Relaxed structures from a DFT study of Hf on Mg's site in MgZn7Se8 (F-43m)

They can include metastable forms and reference structures, such as a clean host or a free molecule. Learned potentials proposed many of the starting structures, and made any amorphous part.

A periodic cell (HfMg3Se32Zn28, charge +1, net moment 1 μB), relaxed in DD-RSH-CAM:
64
Lattice="0 11.4043 0 -11.4043 0 0 0 0 11.4043" pbc="T T T"
Zn -2.913 2.892 0.023
Zn -8.513 8.489 0.025
Se -4.291 1.417 1.417
Se -1.439 4.277 1.421
Se -9.984 7.107 1.42
Se -1.479 9.903 1.442
Se -7.132 9.97 1.418
Se -9.918 1.505 1.453
Se -7.14 4.264 1.45
Se -4.262 7.144 1.458
Zn -5.711 2.846 2.85
Zn -2.888 0.023 2.867
Zn -0.038 2.884 2.881
Zn -8.555 5.693 2.854
Zn -2.866 5.693 2.857
Zn -11.382 8.505 2.875
Zn -5.712 8.543 2.855
Zn -8.53 11.364 2.873
Se -7.162 1.444 4.245
Se -1.463 7.147 4.249
Se -4.253 9.947 4.243
Se -1.429 1.413 4.265
Se -9.957 4.248 4.253
Se -4.283 4.265 4.273
Se -7.136 7.125 4.273
Se -9.992 9.975 4.266
Zn -8.566 2.836 5.7
Zn -2.857 2.845 5.694
Zn -5.714 5.691 5.695
Mg -0.004 5.704 5.691
Zn -8.559 8.549 5.695
Zn -2.862 8.545 5.699
Mg -5.702 11.402 5.692
Zn -0.013 11.392 5.696
Se -9.994 1.411 7.124
Se -4.252 1.446 7.147
Se -7.138 4.262 7.116
Se -1.458 4.255 7.133
Se -9.954 7.146 7.14
Se -4.285 7.124 7.114
Se -7.158 9.953 7.141
Se -1.43 9.975 7.126
Zn -8.534 0.017 8.521
Zn -5.713 2.845 8.539
Zn -11.386 2.886 8.507
Zn -8.555 5.691 8.536
Zn -2.866 5.694 8.533
Zn -5.711 8.543 8.535
Zn -0.038 8.504 8.514
Zn -2.889 11.366 8.524
Se -1.489 1.497 9.936
Se -4.271 4.256 9.934
Se -7.147 7.134 9.934
Se -9.933 9.889 9.941
Se -7.13 1.417 9.969
Se -9.985 4.279 9.967
Se -1.437 7.108 9.967
Se -4.291 9.971 9.97
Hf -11.399 0.008 11.396
Zn -8.503 2.903 11.363
Mg -5.698 5.707 11.396
Zn -0.012 5.692 11.398
Zn -2.904 8.499 11.363
Zn -5.713 11.393 11.398

A periodic cell (HfMg3Se32Zn28, net moment 2 μB), relaxed in DD-RSH-CAM:
64
Lattice="0 11.4043 0 -11.4043 0 0 0 0 11.4043" pbc="T T T"
Zn -5.697 0.003 0.007
Zn -8.519 2.881 -0.001
Zn -2.867 2.879 0.003
Zn -11.396 5.705 0.007
Mg -5.693 5.708 0.004
Zn -8.52 8.537 0.002
Hf -0.002 11.399 0.01
Se -4.27 1.434 1.427
Se -1.416 4.28 1.428
Se -9.968 7.135 1.427
Se -7.119 9.983 1.43
Se -9.901 1.498 1.487
Se -7.132 4.27 1.461
Se -4.254 7.145 1.463
Se -1.501 9.905 1.505
Zn -8.523 0.008 2.872
Zn -2.873 0.014 2.881
Zn -11.393 2.876 2.872
Zn -5.693 2.858 2.858
Zn -8.546 5.711 2.856
Zn -2.841 5.7 2.855
Zn -11.391 8.532 2.88
Zn -5.699 8.556 2.856
Se -1.414 1.433 4.277
Se -7.134 1.463 4.267
Se -9.938 4.267 4.266
Se -4.266 4.282 4.279
Se -7.119 7.134 4.279
Se -1.45 7.147 4.266
Se -9.969 9.988 4.276
Se -4.254 9.95 4.266
Zn -11.396 0.005 5.707
Mg -5.692 0.007 5.702
Zn -8.545 2.856 5.713
Zn -2.841 2.855 5.702
Mg -11.393 5.708 5.704
Zn -5.691 5.707 5.706
Zn -8.546 8.561 5.7
Zn -2.839 8.561 5.713
Se -9.969 1.431 7.133
Se -4.255 1.464 7.143
Se -7.118 4.283 7.13
Se -1.446 4.268 7.143
Se -9.937 7.147 7.143
Se -4.264 7.135 7.131
Se -7.131 9.953 7.142
Se -1.415 9.986 7.134
Zn -8.519 0.007 8.534
Zn -2.867 0.006 8.535
Zn -11.393 2.878 8.537
Zn -11.393 8.537 8.536
Zn -5.699 2.856 8.556
Zn -8.545 5.702 8.556
Zn -2.841 5.71 8.557
Zn -5.691 8.556 8.555
Se -1.484 1.499 9.915
Se -4.256 4.27 9.949
Se -7.131 7.145 9.949
Se -9.899 9.92 9.915
Se -7.117 1.432 9.981
Se -9.969 4.283 9.981
Se -1.414 7.134 9.98
Se -4.27 9.986 9.979
Zn -2.875 8.529 11.397

A periodic cell (HfMg3Se32Zn28, net moment 2 μB), relaxed in HSE06:
64
Lattice="0 11.4043 0 -11.4043 0 0 0 0 11.4043" pbc="T T T"
Zn -5.695 0.003 0.006
Zn -2.863 2.878 0.004
Zn -11.397 5.706 0.006
Mg -5.693 5.708 0.004
Zn -8.523 8.539 0.003
Hf -0.001 11.4 0.012
Se -4.27 1.435 1.428
Se -1.417 4.284 1.428
Se -9.966 7.132 1.428
Se -7.116 9.984 1.429
Se -9.903 1.498 1.489
Se -7.141 4.261 1.468
Se -4.246 7.154 1.469
Se -1.498 9.904 1.507
Zn -8.524 0.006 2.872
Zn -2.87 0.016 2.881
Zn -11.395 2.876 2.872
Zn -5.691 2.858 2.858
Zn -8.545 5.711 2.858
Zn -2.843 5.699 2.857
Zn -11.386 8.532 2.881
Zn -5.7 8.556 2.857
Se -1.415 1.434 4.28
Se -7.14 1.47 4.26
Se -9.931 4.261 4.26
Se -4.267 4.284 4.28
Se -7.117 7.133 4.28
Se -1.457 7.156 4.258
Se -4.245 9.944 4.258
Se -9.967 9.986 4.28
Zn -11.397 0.004 5.707
Mg -5.693 0.005 5.704
Zn -8.544 2.858 5.714
Zn -2.844 2.857 5.702
Mg -11.396 5.708 5.704
Zn -5.694 5.707 5.707
Zn -8.545 8.557 5.701
Zn -2.843 8.558 5.714
Se -9.969 1.432 7.128
Se -7.117 4.284 7.129
Se -4.267 7.133 7.129
Se -1.416 9.985 7.129
Se -4.247 1.47 7.15
Se -1.455 4.26 7.152
Se -9.931 7.154 7.15
Se -7.14 9.945 7.151
Zn -8.522 0.009 8.535
Zn -2.863 0.005 8.536
Zn -11.392 2.878 8.536
Zn -11.395 8.539 8.536
Zn -5.7 2.858 8.555
Zn -8.544 5.701 8.555
Zn -2.844 5.711 8.555
Zn -5.691 8.555 8.555
Se -1.48 1.498 9.915
Se -4.248 4.262 9.942
Se -7.139 7.153 9.942
Se -9.902 9.922 9.915
Se -7.115 1.433 9.98
Se -9.969 4.286 9.98
Se -1.415 7.132 9.978
Se -4.27 9.985 9.977
Zn -8.522 2.879 11.402
Zn -2.871 8.53 11.396
